First-principles data

formula; space group; system; theory; remark; result
bare β-Si3N4(10-10); -; Cl atom (bonded to Si of the surface) of reacted SiH2Cl2 (split into ClH2Si (on N) and Cl (on Si)), coverage 0.76 per nm²; r2SCAN ΔSCF on r2SCAN+rVV10 geometries; "not checked against measurements; other products may be lower"; "core-level Cl 2p3/2 binding-energy shift (relative to Cl bonded to Si in gaseous SiH2Cl2) -1.07 eV; initial-state part of the Cl 2p3/2 shift (relative to Cl bonded to Si in gaseous SiH2Cl2) 0.23 eV; final-state (screening) part of the Cl 2p3/2 shift (relative to Cl bonded to Si in gaseous SiH2Cl2) -1.30 eV"
aqueous Si(NH2)3-N(CH3)SiH3 + H3PO4 reaction (Si–N cleavage, SiCN cluster model); -; explicit solvation by 3 further H2O, 1 mol dm⁻³ etchant, by an associative mechanism; LC-ωPBE-D3(BJ)/SMD//B3LYP-D4; "this method missed its lab check; probably overstates the barrier, as another protonated group would leave first; ωB97M-V's Si-N barriers are far below those from measured etch rates"; "Gibbs energy barrier at 25 °C (largest rise from the reactants or any minimum reached first, even off the path) 60.5 kJ/mol; log10 of the Eyring rate per bond in s⁻¹ (25 °C, 1 mol/L of etchant) 2.2"
ZrSiO4; I41/amd; vacancy of O next to a vacancy of O, charge -3, spin 1/2, about C1 symmetry, nucleus: Zr with 6 O at 2.20 to 2.68 Å and 1 Zr at 3.09 Å, with the most spin; PBEsol on HSE06 geometries; -; net spin on the atom (in its Voronoi cell) 0.486 electrons
ScAl; No. 221; unsupported Ø 1 nm nanowire with [111] axial orientation, made, periodic Al12Sc12 cell of 24 atoms, current parallel to the wire, at 300 K; PBEsol on rescaled r2SCAN geometries; "not checked against measurements; partly reconstructed from the ideal cut"; "ballistic conductance 1.43 G₀; ballistic conductance per cross-sectional area 0.143 ×10¹⁵ S/m²; ratio to the bulk's ballistic conductance per area 0.380; ratio to the bulk's conductivity (at the same constant relaxation time) 0.0663; share of the ballistic conductance in the majority spin channel 36 %"
tetragonal PbTiO3; No. 99; Ag at an interstitial site (Ag_i); DD-RSH-CAM; -; "distance from the Ag atom to its nearest neighbour, O (charge +3) 1.94 Å; distance from the Ag atom to its nearest neighbour, O (charge +1) 2.32 Å"
bare m-WO3(001); -; reaction TiCl4 → TiCl3* + Cl* (dissociative adsorption), 1.08 nm² surface cell; transition-state theory on rev-vdW-DF2//r2SCAN+rVV10; r2SCAN+rVV10 missed its lab check on barriers; "log10 of the rate of crossing the barrier in s⁻¹ (from the gas at 1 Torr, per free site, 200 °C) 4.0; log10 of the rate of crossing the barrier in s⁻¹ (from the gas at 1 Torr, per free site, 300 °C) 3.3; log10 of the rate of crossing the barrier in s⁻¹ (from the gas at 1 Torr, per free site, 400 °C) 2.9; log10 of the rate constant of crossing the barrier in s⁻¹ (from the adsorbed state, 100 °C) 7.0; log10 of the rate constant of crossing the barrier in s⁻¹ (from the adsorbed state, 200 °C) 8.2; log10 of the rate constant of crossing the barrier in s⁻¹ (from the adsorbed state, 300 °C) 9.0"
NiSi; No. 62; Ir atom occupying a Si lattice site (Ir_Si), Δμi ≤ 0 and vacancy E_f ≥ 0 as the only bounds on the rich limits, no limits from other compounds; PBEsol on r2SCAN geometries; not checked against measurements; "solution energy (Ni-rich, Ir from bulk Ir) 1.15 eV; solution energy (Si-rich, Ir from bulk Ir) 2.33 eV"
bare Al(111) surface; -; ordered monolayer of the phosphonic acid C11H23O3P (R-PO(OH)2 → RPO3H* + ½ H2, R = undec-10-enyl), 4.84 molecules/nm², 1 per cell; optB88-vdW on rev-vdW-DF2 geometries; "not checked against measurements; a thicker slab binds a little more weakly"; reaction energy per molecule (from the uncoated surface and the gas, negative if favourable) -3.78 eV
cubic Y2O3; No. 206; Fe atom occupying an Y lattice site (Fe_Y), Y site with 6 O ligands, mean bond length 2.28 Å, net spin moment 4 μB when the charge is +1 and 5 μB when it is 0; DFT (r2SCAN); "the host also self-traps holes; from an extrapolated curve; such barriers missed their lab check, and real ones can be far lower"; "classical capture barrier from the configuration-coordinate curves (hole capture at charge 0) 0.01 eV; Marcus capture barrier (hole capture at charge 0) 0.03 eV"
the reaction CH2CHC* → CHCHC* + H* on Si-terminated Mo5Si3(110); -; -; rev-vdW-DF2; this method missed its lab check; activation barrier from the adsorbed reactant 1.37 eV
bare wurtzite ZnO(10-10); -; "surface Zn atom (bonded to 3 O, and to Cl of the adsorbate; level with the adsorbate-free surface's top heavy atom) beside reacted SiMe3Cl (split into C3H9Si (on O) and Cl (on Zn)), coverage 0.75 per nm²"; r2SCAN ΔSCF on r2SCAN+rVV10 geometries; "its lab check passed, but had no case like this; other products may be lower"; "core-level Zn 2p3/2 binding-energy shift (relative to the substrate's own line) 0.30 eV; initial-state part of the Zn 2p3/2 shift (relative to the substrate's own line) 0.19 eV; final-state (screening) part of the Zn 2p3/2 shift (relative to the substrate's own line) 0.11 eV"
amorphous-phase Al3O3N; -; reaction Al-N + NH3 → Al-NH2 + H-N of one molecule with one Al-N bond, at one 1.88 Å bond picked for a low transition state and for a low product, with the attacked Al bonded to 4 O and 1 N, and the leaving N to 4 Al at angles of 89°, 109° and 110° to the bond; rev-vdW-DF2 on r2SCAN+rVV10 geometries; "the same calculation in r2SCAN+rVV10 missed its lab check on reaction energies; a learned potential made the glass; other bonds change too; the search is unsure in glasses with a metal; the attacked bond doesn't fully break"; reaction energy (from the free gas and the empty glass, negative if favourable) -0.90 eV
rearranged form of bare monoclinic HfO2(001), then modified (O replaced by 2 Cl: 2.8 per nm²); -; recoil ejection of HfCl from the surface, kick along the outward normal to the group HfCl as a whole with ligands that it shared with its neighbours, which has 5 Hf-O, 1 Hf-Cl and 1 Cl-Hf bonds to the surface and whose Hf lies 3.62 Å below the highest atom, 1.06 nm² cell at 0 K, one trajectory after a recoil of 25.31 eV, the departing fragment being the kicked atoms with any ligands that hung on them, less any that have broken away; r2SCAN molecular dynamics; -; rise of the departing fragment (at 244.41 fs) 6.51 Å
reaction Ir(EtCp)(chd)* + O* → Ir(cyclo[C(CHCH3)CHCHCHCH])(chd)* + OH* on Ir(111) precovered with 5.0 O per nm²; -; 1.61 nm² cell, chd: 1,3-cyclohexadiene; rev-vdW-DF2; "this method missed its lab check on clean surfaces' barriers; the clean surface's cell may differ in width"; energy of the transition state less that on the clean surface, both relative to the gas 0.15 eV
aqueous oxidation of the Si-Si bond of Si(AsH2)(SiH3)(OH)-SiH3 (a cluster model of silicon with arsenic) by H2O2; -; stepwise oxidative pathway, 1 M etchant, 3 added explicit waters; r2SCAN-D4/SMD//B3LYP-D4; "this method missed its lab check; in ωB97M-V/SMD it lies below a neighboring minimum, so is no barrier from that side"; Gibbs energy of the second transition state relative to the separated reactants (H transfer, 25 °C) 61.5 kJ/mol
pristine RuAl(110); -; ordered monolayer of the carboxylic acid C12H22O2 (R-COOH → RCOO* + ½ H2, R = undec-10-enyl), 5.32 molecules/nm², 2 per cell; BEEF-vdW on rev-vdW-DF2 geometries; "not checked against measurements; r2SCAN+rVV10's magnetism here may be an artefact"; "reaction energy per molecule (from the uncoated surface and the gas, negative if favourable) -1.68 eV; work function of the uncoated surface 4.91 eV"